| formula | system | functional | remark | result |
|---|---|---|---|---|
| gaseous NiO(OH)⁺ | quintet, cation of: hydroxooxonickel | ωB97X-D3(BJ) | a ground state's spin is unsure | net atomic charge of nickel in the Hirshfeld scheme 0.77 e; partial charge (Hirshfeld) of the lone O on central Ni 0.08 e; OH group charge (Hirshfeld) 0.15 e; Hirshfeld spin on Ni 1.76; Hirshfeld spin on the terminal O bound directly to the central Ni 1.56; Hirshfeld spin population on the hydroxo ligand 0.68 |
| gaseous Ni(CO)(N2)⁺ | doublet, cation of: carbonyl(dinitrogen)nickel | ωB97X-D3(BJ) | - | net atomic charge of nickel in the Hirshfeld scheme 0.48 e; Hirshfeld charge on the CO ligand 0.27 e; Hirshfeld charge on the dinitrogen ligand 0.25 e; Hirshfeld spin on Ni 0.98; Hirshfeld spin density on the CO ligand 0.01; Hirshfeld spin population on the dinitrogen ligand 0.01 |
| gaseous NiCl2(py) | name: dichloro(pyridine)nickel | ωB97X-D3(BJ) | - | net atomic charge of nickel in the Hirshfeld scheme 0.34 e; Hirshfeld charge per Cl atom -0.30 e; Hirshfeld charge on the pyridine ligand 0.27 e; Hirshfeld spin on Ni 1.70; Hirshfeld spin population per Cl atom 0.11; Hirshfeld spin population on the pyridine ligand 0.07 |
| gaseous NiH(acac)⁻ | doublet, anion of: (acetylacetonato)hydridonickel | ωB97X-D3(BJ) | - | net atomic charge of nickel in the Hirshfeld scheme -0.19 e; partial charge (Hirshfeld) of the lone H on central Ni -0.27 e; net charge on the acac moiety from Hirshfeld population analysis -0.54 e; Hirshfeld spin on Ni 0.97; Hirshfeld spin on the terminal H bound directly to the central Ni 0.01; Hirshfeld spin population on the acetylacetonato ligand 0.03 |
| gaseous Ni(EtCp)(OH) | name: (ethylcyclopentadienyl)(hydroxo)nickel | ωB97X-D3(BJ) | - | net atomic charge of nickel in the Hirshfeld scheme 0.30 e; Hirshfeld partial charge on the C5H4Et ligand -0.03 e; OH group charge (Hirshfeld) -0.27 e; Hirshfeld spin on Ni 1.48; Hirshfeld spin population on the ethylcyclopentadienyl ligand 0.32; Hirshfeld spin population on the hydroxo ligand 0.20 |
| gaseous Ni(acac) | name: (acetylacetonato)nickel | ωB97X-D3(BJ) | - | net atomic charge of nickel in the Hirshfeld scheme 0.24 e; net charge on the acac moiety from Hirshfeld population analysis -0.24 e; Hirshfeld spin on Ni 0.93; Hirshfeld spin population on the acetylacetonato ligand 0.07 |
| gaseous NiCl(NH2) | name: amidochloronickel | ωB97X-D3(BJ) | - | net atomic charge of nickel in the Hirshfeld scheme 0.42 e; net atomic charge of chlorine in the Hirshfeld scheme -0.32 e; amido ligand charge (Hirshfeld) -0.10 e; Hirshfeld spin on Ni 1.62; Hirshfeld spin on Cl 0.07; Hirshfeld spin population of the amido group 0.32 |
| gaseous NiOCl | name: chlorooxonickel | ωB97X-D3(BJ) | - | net atomic charge of nickel in the Hirshfeld scheme 0.49 e; net atomic charge of oxygen in the Hirshfeld scheme -0.21 e; net atomic charge of chlorine in the Hirshfeld scheme -0.27 e; Hirshfeld spin on Ni 1.75; Hirshfeld spin on O 1.15; Hirshfeld spin on Cl 0.11 |
| gaseous Ni(EtCp)H⁻ | doublet, anion of: (ethylcyclopentadienyl)hydridonickel | ωB97X-D3(BJ) | - | net atomic charge of nickel in the Hirshfeld scheme -0.14 e; Hirshfeld partial charge on the C5H4Et ligand -0.61 e; partial charge (Hirshfeld) of the lone H on central Ni -0.25 e; Hirshfeld spin on Ni 0.96; Hirshfeld spin population on the ethylcyclopentadienyl ligand 0.04; Hirshfeld spin on the terminal H bound directly to the central Ni 0.00 |
| gaseous Ni(vtms)(CO)2⁻ | doublet, anion of: dicarbonyl(vinyltrimethylsilane)nickel | ωB97X-D3(BJ) | - | net atomic charge of nickel in the Hirshfeld scheme -0.10 e; Hirshfeld charge on the vinyltrimethylsilane ligand -0.39 e; min. signed Hirshfeld charge on one CO ligand -0.26 e; highest sum of the C and O Hirshfeld charges within one carbonyl ligand -0.25 e; Hirshfeld spin on Ni 0.12; Hirshfeld spin population on the vinyltrimethylsilane ligand 0.24 |
| gaseous Ni(CO)2(NMe3)⁺ | doublet, cation of: dicarbonyl(trimethylamine)nickel | ωB97X-D3(BJ) | - | net atomic charge of nickel in the Hirshfeld scheme 0.20 e; min. signed Hirshfeld charge on one CO ligand 0.18 e; highest sum of the C and O Hirshfeld charges within one carbonyl ligand 0.20 e; Hirshfeld charge on the trimethylamine ligand 0.41 e; Hirshfeld spin on Ni 0.90; lowest CO ligand spin population (Hirshfeld) 0.02 |
| gaseous Ni(PH3)⁺ | doublet, cation of: (phosphine)nickel | ωB97X-D3(BJ) | - | net atomic charge of nickel in the Hirshfeld scheme 0.54 e; phosphine ligand charge (Hirshfeld) 0.46 e; Hirshfeld spin on Ni 0.98; Hirshfeld spin population on the PH₃ ligand 0.01 |
| gaseous Ni(CO)3(PH3)⁻ | doublet, in loosely held pieces, anion of: tricarbonyl(phosphine)nickel | ωB97X-D3(BJ) | - | net atomic charge of nickel in the Hirshfeld scheme -0.20 e; Hirshfeld spin on Ni 0.10 |
| gaseous Ni(CO)3(SMe2) | name: tricarbonyl(dimethyl sulfide)nickel | ωB97X-D3(BJ) | - | net atomic charge of nickel in the Hirshfeld scheme -0.12 e; stockholder (Hirshfeld) charge on each carbon monoxide ligand -0.03 e; Hirshfeld charge on the dimethyl sulfide ligand 0.22 e |
| gaseous NiCl2(C2H4) | name: dichloro(ethylene)nickel | ωB97X-D3(BJ) | - | net atomic charge of nickel in the Hirshfeld scheme 0.35 e; Hirshfeld charge per Cl atom -0.28 e; stockholder (Hirshfeld) charge on the coordinated ethene 0.20 e; Hirshfeld spin on Ni 1.65; Hirshfeld spin population per Cl atom 0.14; Hirshfeld spin population on the ethylene ligand 0.08 |
| gaseous NiF3⁻ | triplet, anion of: nickel trifluoride | ωB97X-D3(BJ) | - | net atomic charge of nickel in the Hirshfeld scheme 0.31 e; Hirshfeld charge per F atom -0.44 e; Hirshfeld spin on Ni 1.74; Hirshfeld spin population per F atom 0.09 |
| gaseous Ni(CO)2 | name: dicarbonylnickel | ωB97X-D3(BJ) | - | net atomic charge of nickel in the Hirshfeld scheme 0.01 e; stockholder (Hirshfeld) charge on each carbon monoxide ligand -0.01 e |
| gaseous NiF3 | name: nickel trifluoride | ωB97X-D3(BJ) | - | net atomic charge of nickel in the Hirshfeld scheme 0.72 e; lowest F Hirshfeld atomic charge -0.25 e; maximum F partial atomic charge (Hirshfeld) -0.23 e; Hirshfeld spin on Ni 2.15; lowest Hirshfeld spin population (Nα − Nβ) on one F atom 0.28; maximum Hirshfeld spin population on a single F atom 0.29 |
| gaseous Ni(acac)2⁺ | doublet, cation of: bis(acetylacetonato)nickel | ωB97X-D3(BJ) | a ground state's spin is unsure | net atomic charge of nickel in the Hirshfeld scheme 0.34 e; least positive Hirshfeld charge on one acetylacetonato ligand 0.06 e; most positive Hirshfeld charge on one acetylacetonato ligand 0.60 e; Hirshfeld spin on Ni 0.05; lowest Hirshfeld spin population on one acetylacetonato ligand 0.01; highest Hirshfeld spin population on one acetylacetonato ligand 0.94 |
| gaseous Ni(O2CH)⁺ | triplet, cation of: (formato)nickel | ωB97X-D3(BJ) | - | net atomic charge of nickel in the Hirshfeld scheme 0.97 e; Hirshfeld charge on the formato ligand 0.03 e; Hirshfeld spin on Ni 1.68; Hirshfeld spin population on the formato ligand 0.32 |
| gaseous NiCl2(py)⁺ | doublet, cation of: dichloro(pyridine)nickel | ωB97X-D3(BJ) | a ground state's spin is unsure | net atomic charge of nickel in the Hirshfeld scheme 0.53 e; lowest Cl Hirshfeld atomic charge 0.00 e; maximum Cl partial atomic charge (Hirshfeld) 0.01 e; Hirshfeld charge on the pyridine ligand 0.46 e; Hirshfeld spin on Ni 1.72; lowest Hirshfeld spin population (Nα − Nβ) on one Cl atom -0.41 |
| gaseous NiO | name: nickel monoxide | ωB97X-D3(BJ) | - | net atomic charge of nickel in the Hirshfeld scheme 0.34 e; net atomic charge of oxygen in the Hirshfeld scheme -0.34 e; Hirshfeld spin on Ni 1.14; Hirshfeld spin on O 0.86 |
| gaseous NiOI | name: iodooxonickel | ωB97X-D3(BJ) | - | net atomic charge of nickel in the Hirshfeld scheme 0.41 e; net atomic charge of oxygen in the Hirshfeld scheme -0.21 e; net atomic charge of iodine in the Hirshfeld scheme -0.21 e; Hirshfeld spin on Ni 1.72; Hirshfeld spin on O 1.17; Hirshfeld spin on I 0.12 |
| gaseous NiHF⁺ | doublet, rearranged, cation of: fluorohydridonickel | ωB97X-D3(BJ) | - | net atomic charge of nickel in the Hirshfeld scheme 0.75 e; net atomic charge of hydrogen in the Hirshfeld scheme 0.30 e; net atomic charge of fluorine in the Hirshfeld scheme -0.05 e; Hirshfeld spin on Ni 0.99; Hirshfeld spin on H 0.00; Hirshfeld spin on F 0.01 |